First-principles data

formula & symmetry & method & result \\
\hline
Au2 Ga2 Sc1 Zr1 & P$\bar{6}$m2 & r2SCAN & reflectance dip wavelength 470 nm; reflectivity at the dip 43 % \\
As2 La1 P3 & P2$_1$/m & r2SCAN & elastic tensor component C$_{11}$ 68.7 GPa; elastic tensor component C$_{12}$ 33.4 GPa; elastic tensor component C$_{13}$ 40.2 GPa; elastic tensor component C$_{22}$ 163 GPa; elastic tensor component C$_{23}$ 21.5 GPa; elastic tensor component C$_{33}$ 123 GPa \\
C$_8$H$_{10}$N$_8$O$_4$Zn$_2$ & C2/c & r2SCAN & non-SOC r2SCAN band gap 4.50 eV \\
Cr1 Mg1 O10 Si4 & P4/ncc & r2SCAN+U & Cr quadrupolar coupling constant C$_Q$ (absolute value) 16.4 MHz; max. NQR freq. (Cr) 8.18 MHz; electric field gradient V$_{zz}$ at Si -2.77 ×10²¹ V/m²; Si-site field-gradient asymmetry parameter 0.30 \\
Ga4 In9 Y11 & Cmmm & r2SCAN & formation energy -0.6 eV atom⁻¹ \\
Cu1 In4 Pd1 & P4/mmm & r2SCAN & ρλ along the worst axis 12.4 ×10⁻¹⁶ Ω m² \\
Rb2Co2PtS4 & Fmmm & r2SCAN & first-neighbor distance r(Co–S) 2.24 Å; first-neighbor distance r(Pt–S) 2.34 Å; first-neighbor distance r(Rb–S) 3.40 Å \\
Au1 O1 Te1 Y1 & Cmme & r2SCAN shifted to the HSE06 gap & calculated excess of the optical onset over the energy gap 0.79 eV; direct absorption edge (α = 10 μm⁻¹) 2.19 eV; direct contribution to the absorption coefficient at 589 nm 8.5 per μm; ideal PCE at 0.5 μm absorber thickness (direct transitions only) 14.5 % \\
Ir2 La2 Sn1 & Immm & r2SCAN & mean atomic volume 24 Å³ per atom \\
barium ditelluride & C2/m & r2SCAN+rVV10 & shortest Te–Te distance 2.97 Å; first-neighbor distance r(Ba–Te) 3.50 Å \\
Cl1 H8 N4 P1 & Pbcn & r2SCAN+rVV10 & CBM effective mass 0.49 m0 \\
ZnS$_2$O$_6$·6H$_2$O & P$\bar{1}$ & r2SCAN+rVV10 shifted to the HSE06 gap & refractive index n for 589 nm light polarised at 37° to the c axis 1.51; index of refraction at 37° to the b-axis for a wavelength of 589 nm 1.52; index of refraction at 53° to the b-axis for a wavelength of 589 nm 1.54 \\
Ag4 Ba2 Ge1 Sn3 & P$\bar{4}$m2 & r2SCAN & electron occupation of the 5p subshell per barium atom 6.0; E$_F$-referenced center of mass of the occupied Ba 5p partial DOS -13.58 eV; electron occupation of the 4d subshell per silver atom 9.8; E$_F$-referenced center of mass of the occupied Ag 4d partial DOS -4.98 eV; electron occupation of the 5s subshell per tin atom 1.7; E$_F$-referenced center of mass of the occupied Sn 5s partial DOS -7.19 eV \\
CaIr2Al2 & P4/mbm & r2SCAN & ρλ along the worst axis 18.4 ×10⁻¹⁶ Ω m² \\
Co1 Cr1 Fe2 P2 & Pmc2$_1$ & r2SCAN & B/G ratio 1.55; P-wave velocity V$_P$ 6.39 km/s; sound velocity v$_T$ (shear mode) 3.76 km/s; mean sound velocity v$_m$ 4.17 km/s; Debye temperature (Θ$_D$) 552 K; minimum lattice thermal conductivity 1.5 W m-1 K-1 \\
Co1 Ga4 Th1 & Cmcm & r2SCAN & 6d-projected local density of states at the Fermi level per eV per thorium atom 0.36; 5f-projected local density of states at the Fermi level per eV per thorium atom 0.31; 3d-projected local density of states at the Fermi level per eV per cobalt atom 0.65; 4s-projected local density of states at the Fermi level per eV per gallium atom 0.037; 4p-projected local density of states at the Fermi level per eV per gallium atom 0.22 \\
Ge1 Sn3 & P$\bar{4}$m2 & r2SCAN & bulk modulus 48 GPa \\
Ag1 Al4 Pd1 Sr2 & Amm2 & r2SCAN & hyperbolic bandwidth 0.00 eV; mean ε2 over 800–2500 nm (interband only, no Drude term) 29 \\
manganese disilicide & P4/mmm & r2SCAN & Drude plasma energy ħΩ_p 2.15 eV; root-mean-square Fermi velocity 2.62 ×10⁵ m/s; product of resistivity and mean free path 36.0 ×10⁻¹⁶ Ω m²; smallest principal plasma frequency 1.50 eV; maximum plasma frequency 2.40 eV; resistivity × MFP along the best axis 27.1 ×10⁻¹⁶ Ω m² \\
Cu1 Mo2 Pd8 & C2/m & r2SCAN & shear modulus G 75.0 GPa; E-modulus 200 GPa; Poisson's ratio ν 0.33; density 11.4 g/cm³; bulk modulus under hydrostatic loading 199 GPa; elastic anisotropy (universal index) 0.95 \\
C$_{26}$H$_{27}$NO$_4$ & P1 & HSE06 & calculated smallest direct band-gap energy E$_g$,dir 4.46 eV; calculated band gap including spin-orbit coupling 4.46 eV \\
Cu1 Ir1 Mg1 Zn1 & Pmmm & r2SCAN & first-neighbor distance r(Ir–Zn) 2.64 Å; first-neighbor distance r(Mg–Cu) 2.64 Å \\
Al1 Cu1 Ni2 & Fm$\bar{3}$m & r2SCAN & saturation magnetisation μ_0M_s 0.080 T; electron spin polarisation at ε$_F$ -12 % \\
Cr2 Ni9 Sb1 & P4/mmm & r2SCAN & electric field gradient V$_{zz}$ at Cr -0.18 ×10²¹ V/m²; Cr-site field-gradient asymmetry parameter 0.00; Cr quadrupolar coupling constant C$_Q$ (absolute value) 0.653 MHz; max. NQR freq. (Cr) 0.327 MHz; electric field gradient V$_{zz}$ at Sb 2.84 ×10²¹ V/m²; Sb-site field-gradient asymmetry parameter 0.00 \\
Ca2 Ir2 Pu1 & Immm & r2SCAN & electric field gradient V$_{zz}$ at Ca 1.88 ×10²¹ V/m²; Ca-site field-gradient asymmetry parameter 0.39; Ca quadrupolar coupling constant C$_Q$ (absolute value) 1.85 MHz; max. NQR freq. (Ca) 0.390 MHz \\
Ba5 Mg4 Si4 & I4/m & r2SCAN & first-neighbor distance r(Mg–Si) 2.74 Å; first-neighbor distance r(Ba–Si) 3.36 Å \\
P1 Pd3 Sr4 & Pmm2 & r2SCAN & 450 nm reflectance 37 %; 550 nm reflectance 37 %; 633 nm reflectance 39 %; 650 nm reflectance 40 % \\
Ag1 Sb1 Te3 Tl1 & P2$_1$/m & r2SCAN+rVV10 & Sb quadrupolar coupling constant C$_Q$ (absolute value) 23.7 MHz; max. NQR freq. (Sb) 6.76 MHz \\
Ca1 Ni1 Ru1 & Imma & r2SCAN & lightness (L*) 84; CIE 1976 a* coordinate -1; CIELAB b* 4; CIELAB chroma 4 \\
Cs1 La1 S1 Se1 & R3m & r2SCAN+rVV10 & ΔE(VB1–VB2) 0.00 eV \\
Hf4WZn3 & P4/mmm & r2SCAN & average partial charge on hafnium by Bader partitioning 1.14 e; average partial charge on tungsten by Bader partitioning -1.43 e; average partial charge on zinc by Bader partitioning -1.04 e \\
Gd3 S7 Sc2 & Cm & r2SCAN & formation energy -2.3 eV atom⁻¹ \\